M-phase (P21/c) Hf₀.₅Zr₀.₅O₂ (001) film with 6 layers of metal ions and vacuum on both sides, Hf and Zr in alternate planes, 2×1 cell, bare, doped with 1 N for O and 1 F for O per 53 Å² cell, dopants in the middle layers by LDA on r2SCAN+rVV10 geometries (remark: not checked against measurements) -> N incorporation energy from HF and NH₃ with H₂O formed 1.729 eV per N
isolated ZnO(0001) slab of 7 cation planes built from the P6_3mc wurtzite phase, 2×2 cell, with 2 × (OH⁻ added on the positive face and H⁺ added on the negative face), doped with 2 N for O and 1 O vacancy per 36 Å² cell, dopants in the middle layers by LDA on r2SCAN+rVV10 geometries (remark: not checked against measurements; unsure, as the film's gap is nearly or fully closed in r2SCAN+rVV10) -> solution energy with NH₃ consumed and H₂O released 2.965 eV per N
substrate-free ZrO₂ film 6 cation layers thick, cut parallel to the (101) plane of the tetragonal P42/nmc crystal, indexed on a 3.6 × 3.6 × 5.2 Å cell, bare, doped with 1 N for O and 1 F for O per 45 Å² cell, dopants in the middle layers by LDA on r2SCAN+rVV10 geometries (remark: not checked against measurements) -> N incorporation energy from HF and NH₃ with H₂O formed 1.799 eV per N, absolute change in vacuum-level offset upon doping 0.17 eV
unsupported 6-cation-layer slab model of the rutile (P42/mnm) TiO₂ (110) surface, 2×1 cell, bare, doped with 2 N for O and 1 O vacancy per 38 Å² cell, dopants in the middle layers by LDA on r2SCAN+rVV10 geometries (remark: not checked against measurements) -> solution energy with NH₃ consumed and H₂O released 2.820 eV per N, absolute change in vacuum-level offset upon doping 0.19 eV
freestanding (111)-oriented HfO₂ thin film 6 cation layers thick, cut from the ferroelectric orthorhombic Pca2_1 phase, polar axis c, with 1 × (OH⁻ added on the positive face and H⁺ added on the negative face), doped with 2 N for O and 1 O vacancy per 45 Å² cell, dopants in the middle layers by LDA on r2SCAN+rVV10 geometries (remark: not checked against measurements; the doped film is only metastable) -> solution energy with NH₃ consumed and H₂O released 3.117 eV per N